Calculated properties

crystal; system; functional; remark; result
HCO(ad) on an Ir(111) slab preloaded with 1.9 C5H4Et groups per nm²; simulation cell of 1.61 nm² in the surface plane; optB88-vdW//rev-vdW-DF2; the same calculation in rev-vdW-DF2 missed its lab check on clean surfaces; formation energy (against CH4(g), H2O(g) and H2(g)) 1.16 eV
atomic O on Cl-precovered Rh(211) (5.6 Cl/nm²); simulation cell of 1.07 nm² in the surface plane; RPBE//rev-vdW-DF2; the same calculation in rev-vdW-DF2 missed its lab check on clean surfaces; "formation energy (against H2O(g) and H2(g)) 1.59 eV; change in adsorption energy from the clean surface (positive if weaker) 1.21 eV"